Computed values

r²SCAN+rVV10 run on NaI (110) on AgGaTe2 (101) finished: work of separation (WoS) = 0.246 J/m^2, d_min (film–substrate) = 2.97 Å, dipole-induced potential shift at the interface = -0.431 eV
r²SCAN+rVV10 run on RbBr (100) on ScAlO3 (100) finished: work of separation (WoS) = 0.677 J/m^2, d_min (film–substrate) = 2.76 Å, dipole-induced potential shift at the interface = -1.81 eV
r²SCAN+rVV10 run on Ru (0001) on rhombohedral LaAlO3 (0001) (remark: this method failed a lab check: work of separation) finished: work of separation (WoS) = 1.08 J/m^2
r²SCAN+rVV10 run on I4/mmm Gd2BiO2(001) on Fm-3m CaS(100) (remark: this method failed a lab check: work of separation) finished: work of separation (WoS) = 0.904 J/m^2